When ordered Si<sub>0.5</sub>Ge<sub>0.5</sub> [#199] (constrained to the SiSn lattice) is calculated with PBEsol, the mean nearest-neighbor separation is 2.436 Å and the mean distance between the germanium site and the 4 closest atoms is 2.561 Å.

We ran PBEsol on CdZn<sub>5</sub>SSe<sub>5</sub> [#8] (shear strain of +1.2% between the [001] and [010] directions) and found that its mean nearest-neighbor separation is 2.414 Å, its shortest S–neighbor distance in the first coordination shell is 2.317 Å and its longest S bond length in the first coordination shell is 2.367 Å.

We ran r²SCAN on Ga<sub>4</sub>N<sub>3</sub>P [#215] (constrained to the Al<sub>4</sub>N<sub>3</sub>P lattice) and found that its mean nearest-neighbor separation is 1.994 Å and its mean distance between the gallium site and the 4 closest atoms is 2.020 Å.

We ran r²SCAN on TiVGe [#129] (shear strain of +1.2% between the [001] and [110] directions) and found that its mean nearest-neighbor separation is 2.567 Å, its shortest V–neighbor distance in the first coordination shell is 2.519 Å and its longest V bond length in the first coordination shell is 2.583 Å.

When BeCdGeS₃O [P1] (+2% biaxial strain in (010), no Poisson relaxation) is calculated with r²SCAN, the mean nearest-neighbor separation is 1.968 Å, the shortest Be–neighbor distance in the first coordination shell is 1.581 Å and the longest Be bond length in the first coordination shell is 1.581 Å.

We ran r2SCAN+D3(BJ) on V3S2Se4 [P-3m1] (on the lattice of Sn3S2Se4) and found that its mean nearest-neighbor separation is 2.514 Å and its mean distance between the vanadium site and the 6 closest atoms is 2.540 Å.

When 1T-vanadium(IV) selenide [#164] (uniaxially strained by +2% along [0001], zero transverse strain) is calculated with r2SCAN+D3(BJ), the mean nearest-neighbor separation is 2.492 Å, the shortest V–neighbor distance in the first coordination shell is 2.492 Å and the longest V bond length in the first coordination shell is 2.492 Å.

When Y<sub>3</sub>Ag<sub>4</sub>InSe<sub>8</sub> [#12] (constrained to the Y<sub>3</sub>Ag<sub>4</sub>InS<sub>8</sub> lattice) is calculated with PBEsol, the mean nearest-neighbor separation is 2.404 Å and the average distance from the Se site to its first coordination shell is 2.312 Å.

When ordered Mg<sub>0.5</sub>Zn<sub>0.5</sub>O [#187] (uniaxially strained by +2.4% along [1-100], zero transverse strain) is calculated with r²SCAN, the mean nearest-neighbor separation is 2.028 Å, the shortest Mg–neighbor distance in the first coordination shell is 2.027 Å and the longest Mg bond length in the first coordination shell is 2.138 Å.

When K2GaCoO4 [Pm] (on the lattice of K2AuCoO4) is calculated with HSE06, the mean nearest-neighbor separation is 2.062 Å and the mean distance between the gallium site and the 4 closest atoms is 1.909 Å.

When NiCN2 [R-3m] (-4.5% biaxial strain in the (0001) plane, other dimensions held) is calculated with HSE06, the mean nearest-neighbor separation is 1.426 Å, the shortest Ni–neighbor distance in the first coordination shell is 2.063 Å and the longest Ni bond length in the first coordination shell is 2.063 Å.

We ran HSE06 on ZnIn<sub>2</sub>SiN<sub>4</sub> [#121] (constrained to the ZnIn<sub>2</sub>GeN<sub>4</sub> lattice) and found that its mean nearest-neighbor separation is 1.925 Å and its mean distance between the silicon site and the 4 closest atoms is 1.784 Å.

When SrCaAuGa [#160] (constrained to the SrCaRhGa lattice) is calculated with r²SCAN, the mean nearest-neighbor separation is 2.834 Å and the mean distance between the gold site and the 3 closest atoms is 2.459 Å.

We ran r²SCAN on InGa2N2As [P3m1] (+3.6% biaxial strain in the (10-10) plane, other dimensions held) and found that its mean nearest-neighbor separation is 2.078 Å, its shortest N–neighbor distance in the first coordination shell is 1.965 Å and its longest N bond length in the first coordination shell is 2.232 Å.

When Ru3CoNi2 [Pmmm] (on the lattice of Fe3CoNi2) is calculated with PBEsol, the mean nearest-neighbor separation is 2.470 Å and the mean distance between the ruthenium site and the 12 closest atoms is 2.479 Å.

We ran r2SCAN+rVV10 on ZrTi<sub>2</sub>S<sub>5</sub>Se [#8] (constrained to the ZrSn<sub>2</sub>S<sub>5</sub>Se lattice) and found that its mean nearest-neighbor separation is 2.473 Å and its mean distance between the titanium site and the 6 closest atoms is 2.492 Å.

When RuCu<sub>3</sub>Al<sub>2</sub> [#65] (constrained to the NiCu<sub>3</sub>Al<sub>2</sub> lattice) is calculated with r²SCAN, the mean nearest-neighbor separation is 2.505 Å and the mean distance between the ruthenium site and the 12 closest atoms is 2.575 Å.

When Pb2HfOS3 [Immm] (on the lattice of Ba2HfOS3) is calculated with HSE06, the mean nearest-neighbor separation is 2.580 Å and the mean distance between the lead site and the 9 closest atoms is 3.274 Å.

We ran PBEsol on Ge<sub>2</sub>Si [#44] (uniaxially strained by -4.5% along [001], zero transverse strain) and found that its mean nearest-neighbor separation is 2.370 Å, its shortest Ge–neighbor distance in the first coordination shell is 2.362 Å and its longest Ge bond length in the first coordination shell is 2.418 Å.

When CsI<sub>2</sub> [#12] (shear strain of +4.5% between the [010] and [100] directions) is calculated with r²SCAN, the mean nearest-neighbor separation is 3.345 Å, the shortest I–neighbor distance in the first coordination shell is 2.883 Å and the longest I bond length in the first coordination shell is 3.295 Å.

When MgTl2SiSe4 [I-42m] (+2% biaxial strain in the (001) plane, other dimensions held) is calculated with HSE06, the mean nearest-neighbor separation is 2.582 Å, the shortest Se–neighbor distance in the first coordination shell is 2.295 Å and the longest Se bond length in the first coordination shell is 2.295 Å.

We ran r²SCAN on ZrAgAl [#187] (uniaxially strained by +1.5% along [0001], zero transverse strain) and found that its mean nearest-neighbor separation is 2.753 Å, its shortest Ag–neighbor distance in the first coordination shell is 2.599 Å and its longest Ag bond length in the first coordination shell is 2.599 Å.

We ran r²SCAN on orthorhombic BaSi2 [Pnma] (+1.6% biaxial strain in the (010) plane, other dimensions held) and found that its mean nearest-neighbor separation is 2.747 Å, its shortest Si–neighbor distance in the first coordination shell is 2.394 Å and its longest Si bond length in the first coordination shell is 2.416 Å.

When LiBa<sub>2</sub>CuAs<sub>2</sub> [#187] (constrained to the LiBa<sub>2</sub>CuSb<sub>2</sub> lattice) is calculated with r²SCAN, the mean nearest-neighbor separation is 3.020 Å and the mean distance between the arsenic site and the 3 closest atoms is 2.734 Å.

We ran r2SCAN+rVV10 on hexagonal molybdenum(IV) telluride (shear strain of +4.5% between the [1-100] and [0001] directions) and found that its mean nearest-neighbor separation is 2.717 Å, its shortest Mo–neighbor distance in the first coordination shell is 2.716 Å and its longest Mo bond length in the first coordination shell is 2.725 Å.

We ran r²SCAN on Co<sub>2</sub>AlSi<sub>2</sub> [#164] ((10-10) in-plane biaxial strain of +1.5%, no out-of-plane cell relaxation) and found that its mean nearest-neighbor separation is 2.298 Å, its shortest Si–neighbor distance in the first coordination shell is 2.278 Å and its longest Si bond length in the first coordination shell is 2.791 Å.

When strontium tin oxide [#74] (shear strain of +4.5% between the [001] and [100] directions) is calculated with r²SCAN, the mean nearest-neighbor separation is 2.146 Å, the shortest Sr–neighbor distance in the first coordination shell is 2.533 Å and the longest Sr bond length in the first coordination shell is 2.693 Å.

We ran r2SCAN+rVV10 on PbBrI [#11] ((100) in-plane biaxial strain of +2%, no out-of-plane cell relaxation) and found that its mean nearest-neighbor separation is 3.123 Å, its shortest Pb–neighbor distance in the first coordination shell is 3.063 Å and its longest Pb bond length in the first coordination shell is 3.249 Å.

When SrAlPd<sub>2</sub>Ga [#119] (constrained to the SrMgPd<sub>2</sub>Ga lattice) is calculated with r²SCAN, the mean nearest-neighbor separation is 2.712 Å and the mean distance between the aluminum site and the 4 closest atoms is 2.553 Å.

We ran PBEsol on RbCo<sub>2</sub>P<sub>2</sub> [#139] (constrained to the CsCo<sub>2</sub>P<sub>2</sub> lattice) and found that its mean nearest-neighbor separation is 2.446 Å and its mean distance between the rubidium site and the 20 closest atoms is 3.730 Å.

When Al7As4Sb3 [R3m] (on the lattice of Al7P4Sb3) is calculated with r²SCAN, the mean nearest-neighbor separation is 2.467 Å and the mean distance between the arsenic site and the 4 closest atoms is 2.455 Å.

We ran PBEsol on CuSn<sub>4</sub> [#68] (uniaxially strained by +2% along [010], zero transverse strain) and found that its mean nearest-neighbor separation is 2.770 Å, its shortest Cu–neighbor distance in the first coordination shell is 2.770 Å and its longest Cu bond length in the first coordination shell is 2.776 Å.